CaPbTe<sub>2</sub>, (11-20) film, about 9 Å thick ({110} on the underlying cubic axes), with Se for the outermost Te
functional: HSE06@PBE
conduction band minimum below the vacuum level: 2.80 eV

(010)-oriented AlBN<sub>2</sub> surface [Cm], 5.4 Å film
functional: DFT-PBE
conduction band minimum below the vacuum level: 2.97 eV

(110)-oriented zinc-blende GaN surface, 9.5 Å film
functional: DFT (LDA)
conduction band minimum below the vacuum level: 4.56 eV
measured: GaN (P63mc): electron affinity = 4.1 eV (n-type)

TiO2, (001) film, about 14 Å thick, with S for the outermost O
functional: DFT-PBEsol
conduction band minimum below the vacuum level: 5.24 eV